Task: estimate the PET-OMat-S (machine-learned potential) result for the (0001) surface of Ag3InGa3 (space group P63/mmc) (11.9 Å film).
Answer: E<sub>surf</sub> 0.43 J/m²

Q: What does MACE-MPA-0 (machine-learned potential) give for V<sub>2</sub>Co<sub>2</sub>Au (100) (space group P4/mbm, no. 127) (10.2 Å thick film)?
A: The E<sub>surf</sub> is 2.18 J/m².

Task: estimate the vdW-DF3-opt2 result for MgScIrNi (110) (space group F-43m, no. 216) (6.6 Å thick film) (remark: doubtful: it includes the strain energy of another functional's geometry).
Answer: E<sub>surf</sub> 1.75 J/m²

Task: estimate the PET-OMAD-S (machine-learned potential) result for the (11-20) surface of SrGaSi (space group P-6m2) (10.4 Å film).
Answer: E<sub>surf</sub> 0.82 J/m²

Task: estimate the DFT-PBEsol result for KNa<sub>4</sub>I<sub>5</sub> (110) (space group I4/mmm, no. 139) (9.8 Å thick film).
Answer: E<sub>surf</sub> 0.10 J/m²

Q: What does AM05 give for the (100) surface of BaAu3Ge (space group I4mm) (7.1 Å film) (remark: doubtful: it includes the strain energy of another functional's geometry)?
A: The E<sub>surf</sub> is 0.87 J/m².

Task: estimate the r²SCAN+SOC result for Ir<sub>2</sub>AuZn<sub>3</sub> (101) (space group P4/mmm, no. 123) (11.6 Å thick film) (remark: doubtful: it includes the strain energy of another functional's geometry).
Answer: E<sub>surf</sub> 1.89 J/m²

Q: What does DFT-PBEsol give for GaAlAsSb (010) (space group Cm, no. 8) (5.3 Å thick film)?
A: The E<sub>surf</sub> is 0.29 J/m².

Q: What does optB86b-vdW give for MgAu<sub>2</sub>Sn (110) (space group Fm-3m, no. 225) (9.5 Å thick film) (remark: doubtful: it includes the strain energy of another functional's geometry)?
A: The E<sub>surf</sub> is 0.73 J/m².

Q: What does SevenNet-0 (machine-learned potential) give for PtSnS (100) (space group Pca2<sub>1</sub>, no. 29) (15.3 Å thick film)?
A: The E<sub>surf</sub> is 0.37 J/m².

Q: What does PET-OMat-S (machine-learned potential) give for Zr<sub>3</sub>NbPd<sub>2</sub> (101) (space group P4/mmm, no. 123) (12.7 Å thick film)?
A: The E<sub>surf</sub> is 1.77 J/m².

Task: estimate the PET-OMat-S (machine-learned potential) result for Hf<sub>3</sub>Co<sub>2</sub>Au<sub>3</sub> (10-10) (space group P-62m, no. 189) (12.0 Å thick film).
Answer: E<sub>surf</sub> 2.08 J/m²

Q: What does optB88-vdW give for Y<sub>2</sub>Ge<sub>3</sub> (001) (space group Immm, no. 71) (4.2 Å thick film) (remark: doubtful: it includes the strain energy of another functional's geometry)?
A: The E<sub>surf</sub> is 1.88 J/m².

Q: What does WC give for AuGaSe<sub>2</sub> (101) (space group I-42m, no. 121) (15.4 Å thick film) (remark: doubtful: it includes the strain energy of another functional's geometry)?
A: The E<sub>surf</sub> is 0.32 J/m².

Q: What does r²SCAN+rVV10 give for ZrS<sub>2</sub> (100) (space group P2<sub>1</sub>/m, no. 11) (19.2 Å thick film)?
A: The E<sub>surf</sub> is 0.41 J/m².

Task: estimate the rev-vdW-DF2 result for the (110) surface of ZrRuRhGa (space group F-43m) (6.6 Å film) (remark: doubtful: it includes the strain energy of another functional's geometry).
Answer: E<sub>surf</sub> 2.20 J/m²

Q: What does DFT-HSE06 give for Sc<sub>4</sub>Pd<sub>2</sub>Ag (0001) (space group R-3m, no. 166) (14.8 Å thick film) (remark: doubtful: it includes the strain energy of another functional's geometry)?
A: The E<sub>surf</sub> is 1.07 J/m².

Task: estimate the DFT-HSE06 result for RuO<sub>3</sub> (11-20) (space group P6<sub>3</sub>22, no. 182) (4.7 Å thick film) (remark: doubtful: it includes the strain energy of another functional's geometry).
Answer: E<sub>surf</sub> 0.15 J/m²

Task: estimate the DFT-PBEsol result for CoAg<sub>2</sub>Cu (11-20) (space group R3m, no. 160) (6.8 Å thick film).
Answer: E<sub>surf</sub> 1.30 J/m²

Q: What does HISS give for YCu<sub>4</sub> (001) (space group I4/mmm, no. 139) (8.9 Å thick film) (remark: doubtful: it includes the strain energy of another functional's geometry)?
A: The E<sub>surf</sub> is 1.20 J/m².

Task: estimate the MEAM (force field) result for the (100) surface of Ti2Pd3 (space group Cmcm) (14.1 Å film) (remark: doubtful).
Answer: E<sub>surf</sub> 2.03 J/m²

Q: What does DFT-PBEsol give for MgRuGa (100) (space group Amm2, no. 38) (14.7 Å thick film)?
A: The E<sub>surf</sub> is 1.41 J/m².

Q: What does DFT-PBEsol give for the (11-20) surface of Au2Cu3InSn6 (space group R-3) (3.7 Å film)?
A: The E<sub>surf</sub> is 0.64 J/m².

Q: What does DFT-PBEsol give for Ni<sub>3</sub>AgAl<sub>4</sub> (11-20) (space group R3m, no. 160) (6.8 Å thick film)?
A: The E<sub>surf</sub> is 1.35 J/m².